Computed values

LuAg2NiO4 (C2/m)
functional: SevenNet-0 (machine-learned potential)
remark: without LO-TO splitting
top optical phonon: 605 cm⁻¹

Cs2AgCuO2 (C2/m)
functional: DFT-PBEsol
hole mass (harmonic mean over directions): 0.755 m_e
shear modulus (Hill average): 5.87 GPa
Young's modulus (Hill average): 16.16 GPa
Poisson's ratio (Hill average): 0.377
longitudinal speed of sound in a polycrystal: 2.498 km/s

WMoSSe3 (P3m1)
functional: PBE+D3(BJ)
hole mass (harmonic mean over directions): 0.841 m_e

ordered In0.5Al1.5O3 (R3), +0.75% biaxial strain in the (10-10) plane
functional: DFT-PBE
lattice constant c: 13.56 Å
density: 4.927 g/cm³
mean distance to the nearest neighbour: 1.914 Å
shortest distance from Al to its first shell of neighbours: 1.879 Å
longest distance from Al to its first shell of neighbours: 2.055 Å
strain normal to the (10-10) plane: -0.488 %

hafnium tin oxide HfSn3O8 (Pmmm), +1.5% biaxial strain in the (010) plane
functional: PET-OMat-S (machine-learned potential)
volume: 13 Å³ per atom

cubic Rb2S, -3% biaxial strain in the (001) plane, other dimensions held
functional: DFT-PBE
static permittivity: 6

FeRhO4, sheet, on the lattice of FeCoO4
functional: DFT-PBEsol
work function: 7.3 eV

zinc tungsten oxide Zn6WO8 (Fm-3m), at 8 GPa
functional: DFT (LDA)
lattice constant a: 8.406 Å
density: 7.873 g/cm³
mean distance to the nearest neighbour: 2.046 Å
shortest distance from Zn to its first shell of neighbours: 2.102 Å
longest distance from Zn to its first shell of neighbours: 2.105 Å
change in volume: -5.081 %